{"formula": "fcc Cu Σ9 (114)[11̄0] symmetrical tilt grain boundary containing Mn", "case": "on Cu sites, solute coverage 0.92 atoms/nm²", "xc": "PBEsol + Landauer transport", "remark": "the same calculation in r2SCAN missed its lab check on pure metals' clean boundaries; a lower structure may exist; what a magnetic solute adds depends strongly on the functional; may not be converged", "change in specific resistance relative to the clean grain boundary [fΩ m²]": 0.039, "Sharvin-corrected specific resistance [fΩ m²]": 0.157, "mean electron reflection probability [%]": 15.1, "G/A (Landauer) [×10¹⁵ S/m²]": 0.9639}
{"formula": "B at the Σ9 (221)[1-10] symmetric tilt grain boundary in bcc Mo", "case": "interstitial, 3.36 solute atoms per nm²", "xc": "LAK + Landauer transport", "remark": "the same calculation in r2SCAN missed its lab check on pure metals' clean boundaries; the solute changed the boundary's structure; may not be converged", "change in specific resistance relative to the clean grain boundary [fΩ m²]": 0.277, "Sharvin-corrected specific resistance [fΩ m²]": 1.22, "mean electron reflection probability [%]": 58.4, "G/A (Landauer) [×10¹⁵ S/m²]": 0.4783}